Computed values

ScGeNO2 (I212121), on the lattice of ScHfNO2
functional: HSE
calculated band-gap energy: 1.44 eV